Simulation summary

compound	space group	case	method	remark	result
GaAs (gallium(III) arsenide)	F-43m, #216	Ga-site Au at a perfect 60° dislocation with Ga core, Burgers vector 1/2⟨110⟩, line along ⟨110⟩, glide plane (111), core structure: glide set, with a 5/7 ring and a single period, one defect per 16.0 Å of line	DFT-r2SCAN	this method missed its lab check in Si; includes the potential of a charged line, which depends on the cell	binding energy to the dislocation (positive if they attract, Fermi level at mid-gap, charge -2 at the core and -1 in the bulk) 1.56 eV; binding energy to the dislocation (positive if they attract, charge -1) 1.41 eV; binding energy to the dislocation (positive if they attract, charge -2) 1.65 eV
amorphous Ga-Zn oxide (Ga:Zn = 1:5)	-	Zn atom (with a share of the trapped electrons; neighbours O at 1.96, 1.98 and 2.23 Å; nearest metal Zn at 2.42 Å; 2.22 Å from the defect) at interstitial H (charge -1; as a hydroxyl; nearest metals Zn at 2.2 Å, Zn at 2.3 Å, Zn at 2.3 Å, Zn at 2.4 Å and Zn at 2.5 Å)	LAK on r2SCAN geometries	such values missed their lab check; a learned potential made the glass; it may ionize in a larger cell; metals trap two of the electrons, and in HSE06 such forms are almost never as stable as charge +1	quadrupole coupling C_Q of ⁶⁷Zn 26.6 MHz; field-gradient asymmetry η 0.77
CH2C(CH2)NH* → CH2C(CH2)N* + H* on the Ni/Si-terminated NiSi(010) surface (lattice parameters b < a < c)	-	-	optB88-vdW//rev-vdW-DF2	not checked against measurements	reaction energy (each species adsorbed separately) 0.03 eV
4H-SiC	P63mc	As on Si's site next to interstitial H, on the hexagonal site of Si, net spin 0 μB at charge +2 and 1 μB at charge +1, in a metastable form at charge +1	DFT-HSE06	one charge is never the lowest (negative U); the pair isn't bound at some charges; one vibration describes it poorly; such values missed their lab check	Huang Rhys factor (charge +2, from the geometry of charge +1) 18; effective phonon energy (charge +2, along the +2/+1 configuration coordinate) 148 meV; effective phonon energy (charge +1, along the +2/+1 configuration coordinate) 76 meV
H abstraction from CH3CH2OH* forming CH3CH2O* and H* on Ir(111) functionalized with 3.1 acac per nm²	-	1.61 nm² cell, acac: acetylacetonate	harmonic transition-state theory on optB88-vdW//rev-vdW-DF2	the same calculation in rev-vdW-DF2 missed its lab check on clean surfaces' barriers; the layer has a lower arrangement that the search missed; the layer rearranges into a lower form than its reference; the search may have missed a lower arrangement of the layer; any barrier to entering the layer is left out	log10 of the reaction probability per collision from the gas (300 °C, if the layer doesn't block it) -6.5
Ga2O3 (amorphous)	-	O atom (bonded to 3 Ga; 3.64 Å from the defect) at interstitial H (charge -1; as H on metal; nearest metals Ga at 1.7 Å, Ga at 1.8 Å, Ga at 2.6 Å, Ga at 2.9 Å and Ga at 3.2 Å)	DFT-r2SCAN	not checked against measurements; a learned potential made the glass; usually not the lowest form at this charge; without the cell's charged background, about 0.2 eV higher per unit of positive charge; with the core hole its sign may differ	initial-state O 1s binding-energy shift (relative to its element's mean in the defect-free film) -0.95 eV; initial-state O 1s binding-energy shift (relative to the same atom without the defect) -0.33 eV
W(NtBu)2(NMe2)2 adsorbed on Ge(100)-(2×1), with one H on each dimer atom	-	coverage 0.39 per nm², intact	r2SCAN+rVV10	not checked against measurements	adsorption energy (negative if bound) -0.73 eV
interstitial O2 in amorphous InGaZnO_x (In:Ga:Zn = 5:1:3)	-	mean of void-adjacent sites	HSE06 (relaxed in HSE06)	a learned potential made the glass; not checked against measurements, and a related check on crystals missed	effective correlation energy U 0.48 eV
aqueous cleavage of the Ge-Si bond of Ge(OH)-Si at a corner of a ten-atom cage cut from silicon and capped with H, as on a (111) face, with Si elsewhere (a cluster model of SiGe) by HF	-	3 further explicit waters, etchant at 1 mol/L, a second alternative to the lowest path found, direct path with no adduct	PBE0-D3(BJ)/SMD//B3LYP-D4	this method missed its lab check; rough, as a constrained structure stands in for a saddle; ωB97M-V's barriers for Ge and SiGe are far above those from measured etch rates	Gibbs energy barrier at 25 °C (largest rise from the reactants or any minimum reached first) 155.6 kJ/mol
interstitial Rh in amorphous Ta3N5	-	charge state +1, averaged over cells	PBEsol on r2SCAN geometries	not checked against measurements; a learned potential made the glass	barrier to migrate 10 Å from its lowest site 2.51 eV
A-type lanthanum(III) oxide	-	O(i)-Zr(La) complex, lowest-energy configuration for each charge state	DFT-HSE06	not checked against measurements	relaxation volume (charge -1, Fermi level at the valence band top) 7.9 Å³; relaxation volume (charge -1, Fermi level at the conduction band bottom) 7.1 Å³; slope of the formation energy with tensile biaxial strain in the (001) plane (charge -1, Fermi level at the valence band top) 61 meV/%; slope of the formation energy with tensile strain under uniaxial stress along [100] (charge -1, Fermi level at the valence band top) 10 meV/%
a-InZnO (In:Zn = 1:1)	-	O atom (neighbours Zn at 2.10 Å (which has 4 O), In at 2.19 Å (5 O), Zn at 2.21 Å (5 O), In at 2.30 Å (6 O); 2.35 Å from the defect) at an O vacancy (charge +2; the missing O was bonded to 2 In and 2 Zn; nearest metals Zn at 2.1 Å, In at 2.3 Å, Zn at 2.5 Å, In at 3.0 Å and In at 3.6 Å)	r2SCAN ΔSCF	not checked against measurements; a learned potential made the glass; includes a lasting rearrangement of the glass; without the cell's charged background, about 0.2 eV higher per unit of positive charge	core-level O 1s binding-energy shift (relative to its element's mean in the defect-free film) 0.19 eV
Mg diffusion along the Σ3 (112)[1-10] symmetric tilt grain boundary in bcc Mo	-	-	RPBE	the same calculation in r2SCAN missed its lab check	activation energy including any defect formation (along [1-10]) 3.57 eV; activation energy including any defect formation (along [11-1]) 3.40 eV; activation energy in the easiest direction minus the bulk's -0.46 eV; activation energy in the easiest direction minus the bulk's, plus the segregation energy -0.47 eV
diamond cubic Si	Fd-3m	Au on Si's site next to N on Si's site, net spin 1 μB at charge +1 and 2 μB at charge 0	DFT-r2SCAN	the spin is unsure; such energies were too low in their lab check	vertical emission energy if radiative (electron capture at charge +1) 0.64 eV; vertical photoionization energy (electron release from charge 0) 0.77 eV; vertical photoionization energy (hole release from charge +1) 0.13 eV
reaction cyclo[CH(SiCl)CHCHCHCH]* → (Cp)* + SiCl* on CoSi2(110)	-	-	non-spin-polarized r2SCAN+rVV10//rev-vdW-DF2 in VASP	the same calculation in rev-vdW-DF2 missed its lab check; these minima needn't be the lowest	forward barrier from the local minimum just before the transition state 0.478 eV; reverse barrier from the local minimum just after the transition state 1.191 eV
monoclinic zirconium oxide	P21/c, #14	O(i)-Hf(Zr) complex, +1 charge state, S = 1/2, symmetry close to C1	DD-PBE0 on HSE06 geometries	this charge is never the stable one	net spin on all the Hf atoms 0.00 electrons; net spin on all the O atoms 1.03 electrons; net spin on all the Zr atoms -0.02 electrons
bare RuAl(110) surface	-	ordered monolayer of the phosphonic acid C4H11O3P (R-PO(OH)2 → RPO3H* + ½ H2, R = butyl), coverage 3.19 molecules nm⁻², 2 per surface cell	rev-vdW-DF2	this kind of calculation missed its lab check; r2SCAN+rVV10's magnetism here may be an artefact; such changes were mostly too negative	change in work function on coating -1.37 eV
anatase TiO2:Ta (I41/amd) with Ta_Ti on 3.12% of Ti sites, 9.1×10²⁰ cm⁻³	-	non-SOC calculation, ordered array of neutral impurities, host at its undoped r2SCAN lattice constants	DFT-r2SCAN	not checked against measurements	dopant scattering potential for electrons (rms matrix element times cell volume, between states 0.66 Å⁻¹ apart and 0.12 eV from the band edge) 4 eV Å³
a shorted capacitor of polar (Pca21) Hf0.5Zr0.5O2 (001) between Mo(110) electrodes	-	8 cation planes thick, ordered alloy, bcc Mo strained to fit the film, single domain, polarization counted from cubic fluorite, with Si in place of all the outermost cations at its top interface, polarized toward the top interface	RPBE on r2SCAN+rVV10 geometries	the same calculation in HSE06 missed its lab check; an interface reacted	electron barrier (interface that the polarization points toward) 0.82 eV
gaseous MoCl5(NiPr2)	-	name: pentachloro(diisopropylamido)molybdenum	ωB97X-D3(BJ)	-	Hirshfeld charge on the Mo atom 0.65 e; least positive Hirshfeld charge on one Cl atom -0.20 e; most positive Hirshfeld charge on one Cl atom -0.14 e; Hirshfeld charge on the diisopropylamido ligand 0.19 e
w-aluminium nitride	-	V(N)-Si(Al) complex, M_tot = 0 μ_B at q = +2, M_tot = 1 μ_B at q = +1	HISS	the pair isn't bound at some charges; such barriers missed their lab check, and real ones can be far lower	Marcus capture barrier (electron capture at charge +2) 0.92 eV; Marcus capture barrier (hole capture at charge +1) 1.84 eV
Si(NH2)2(OH)-NHSiH3 + H3O⁺ acid hydrolysis reaction in water (Si–N cleavage, silicon nitride cluster model)	-	2 extra explicit H2O, [etchant] = 1 M, associative pathway	r2SCAN-D4/SMD//B3LYP-D4	this method missed its lab check; in ωB97M-V/SMD it lies below a neighboring minimum, so is no barrier from that side	Gibbs energy of the third transition state relative to the separated reactants (Si-O forms, 25 °C) -43.7 kJ/mol
bare amorphous Al2O3	-	Si atom (bonded to 3 C and Cl) of intact adsorbed SiMe3Cl, coverage 0.90 per nm²	r2SCAN ΔSCF on r2SCAN+rVV10 geometries	its lab check passed, but had no case like this; one small patch, and a learned potential made the glass; at best metastable, as a reacted form is lower	core-level Si 2p3/2 binding energy (from the vacuum level of the adsorbate-free surface, calibrated to one measured line) 107.48 eV
an intermediate of the gas-phase ligand exchange Nb(N(CH3)2)5 + BH3 → NbH(N(CH3)2)4 + BH2N(CH3)2	-	singlet, with both the old and the new bonds	PBE0-D3(BJ)//ωB97X-D3(BJ)	not checked against measurements	enthalpy at 298 K relative to the separated reactants -182.6 kJ/mol
SnSe2(1L)/Al2Se3(1L) stack (polar Al2Se3, α-In2Se3 prototype)	-	SnSe2 (1×1) on the four-coordinate face of the polar monolayer (1×1), the latter strained to match and polarized toward the interface	rev-vdW-DF2 with spin-orbit coupling	not checked against measurements; rough, as the gap is nearly or fully closed	valence band offset (SnSe2's edge minus the polar layer's) -0.675 eV; valence band edge of SnSe2 relative to the vacuum below the polar layer -7.418 eV; conduction band offset (SnSe2's edge minus the polar layer's) -1.754 eV; conduction band edge of SnSe2 relative to the vacuum below the polar layer -6.738 eV
La5Cu4As4O4Cl2	I4/mmm, #139	r2SCAN-relaxed structure	DFT-PBEsol	-	ballistic conductance per area (across the (001) plane) 0.000728 ×10¹⁵ S/m²; ballistic conductance per area (across the (100) plane) 0.184 ×10¹⁵ S/m²; ballistic conductance per area (across the (110) plane) 0.163 ×10¹⁵ S/m²; ballistic conductance per area (across the (101) plane) 0.183 ×10¹⁵ S/m²; ballistic conductance per area (across the (111) plane) 0.162 ×10¹⁵ S/m²
α-cristobalite SiO2(101) with 4.9 single silanols per nm²	-	band of the O-H stretch of weakly hydrogen-bonded OH bonded to Si (one mode per cell) at the reacting site before the step O-MoOCl3* + H2S → O-MoOCl2(SH)* + HCl (earlier: MoOCl4 binds at O-H and loses Cl as HCl), 1.6 nm² cell	r2SCAN+rVV10	such values missed their lab check in r2SCAN+rVV10	harmonic wavenumber 3792 cm-1; harmonic wavenumber with D in place of H 2761 cm-1
pre-reactive complex of the abstraction Ta(CH3)3Cl2 + CH3 → Ta(CH2)(CH3)2Cl2 + CH4 in the gas phase	-	calculated as a doublet	ωB97X-D3(BJ)	-	entropy at 298 K and 1 bar relative to the separated reactants -124.2 J/(mol K); Ta-C distance (additional bond between the two reactants) 3.05 Å; Ta-C Mayer bond order (additional bond between the two reactants) 0.24; total Hirshfeld charge on the first reactant's atoms -0.10 e; net spin population on the first reactant's atoms 0.14
HfZrO4 (hafnium zirconate)	Pc, #7	La(Zr)-C(O) complex, polar orthorhombic phase, Hf and Zr in alternate (001) planes, charge 0, spin 1/2, on the O site with 1 Hf and 2 Zr at a mean 2.11 Å, about C1 symmetry, nucleus: La with 7 O at 2.33 to 2.97 Å and 1 C at 2.53 Å, part of the defect, 2.53 Å from the atom with the most spin	DFT-HSE06	the isotropic part lacks core polarization	principal ¹³⁹La hyperfine value (smallest in size) -21.4 MHz; principal ¹³⁹La hyperfine value (middle in size) -40.6 MHz; principal ¹³⁹La hyperfine value (largest in size) -45.9 MHz
Mn substituting for Ni at the coincidence interface of NiAl(110) with Si-terminated 3C-SiC(111)	-	1.16 nm² of interface per solute atom, surface cell ratio 10:14, relative rotation 10.9°, residual SiC strain 1.4% / -0.6%	RPBE	not checked against measurements; an idealized interface, with no sites tried inside the SiC	segregation energy from a substitutional site in bulk NiAl (negative if bound) (most stable site) -0.86 eV
a-InZnO (In:Zn = 2:1)	-	O atom (bonded to 3 In and 1 Zn; 3.33 Å from the defect) at an O vacancy holding one H (charge -1; as H on metal; the missing O was bonded to 4 In; nearest metals In at 2.0 Å, In at 2.2 Å, In at 2.3 Å, In at 2.6 Å and Zn at 3.5 Å)	DFT-r2SCAN	such values missed their lab check; a learned potential made the glass; it may ionize in a larger cell; metals trap two of the electrons, and in HSE06 such forms are almost never as stable as charge +1	quadrupole coupling C_Q of ¹⁷O 1.08 MHz; field-gradient asymmetry η 0.62
a-SiO2/a-InGaZnO4 stack (model 2)	-	added Al atom (bonded to 4 O at 1.74 to 1.84 Å; 6.5 Å into the amorphous InGaZnO4 from the other interface) at Al on Ga's site with added H (charge +1; 6.3 Å into the amorphous InGaZnO4 from the interface) in a stack	PBEsol ΔSCF on HSE06 geometries	atoms' shifts narrowly missed their lab check; one small model of the interface; includes a wider rearrangement of the stack	core-level Al 2p binding energy (from the valence band maximum of amorphous InGaZnO4, calibrated to one measured line) 72.35 eV